Calculated properties

Calculations on one HF molecule in amorphous SiN:H containing 20 at.% hydrogen (modeled as Si44N62H26) (at one cell's bottleneck, in a ring of 7 Si and 7 N atoms, centred 0.88 Å from the nearest atom of the undisturbed glass, closest contact H to H 1.09 Å) with transition-state theory on r²SCAN+rVV10 (remark: not checked against measurements; the glass is a bond-switching model; may hold only below about 10^-1 Pa; for the intact gas, which may also react with the glass; uncertain by an order of magnitude or more; a real film may be far more permeable) yield a decimal logarithm of the permeability P (mol m⁻¹ s⁻¹ Pa⁻¹) of that simulation cell in the dilute-gas limit at 25 °C of -52.6.